Computed values

GaI₃Cl₆ (#148); rev-vdW-DF2; heat of formation: -0.59 eV per atom
NaTa(BO₃)₂ (#163); r2SCAN; mean atomic volume: 11.1 Å³ per atom
pyrochlore Sm₂Zr₂O₇; r2SCAN; static k value: 35.8; vs experiment: static permittivity 20.5 (ceramic)
ScCuSn (F-43m); PBEsol; electrical resistivity due to phonon scattering at 300 K along the least resistive direction: 29.66 uOhm cm; resistivity anisotropy ρ_max/ρ_min: 1.00; phonon-limited electrical resistivity at 77 K from the Ziman formula: 4.07 uOhm cm; phonon-limited temperature coefficient of resistivity α (300 K): 0.37 % per K; Drude transport lifetime τ_tr at T = 300 K: 55.4 fs; unscreened plasma energy ħω_p calculated with the PBEsol functional: 1.73 eV
ordered Cd₀.₅Zn₀.₅SiSb₂ (#82); r2SCAN+rVV10; crystallographic density D_x: 5.25 g/cm3; energy relative to competing phases: 68 meV/atom; E_coh per atom: 2.95 eV per atom
hafnium palladium silicide (HfPdSi) (#62); r2SCAN; crystallographic density D_x: 10.81 g/cm3; energy relative to competing phases: -82 meV/atom; E_coh per atom: 6.02 eV per atom; density of states at the Fermi level: 0.06 per eV per atom
Cu₂O₂S (#82); r2SCAN; heat of formation: -0.71 eV per atom
SrCd4Al (Cmmm); PBEsol; heat of formation: -0.20 eV per atom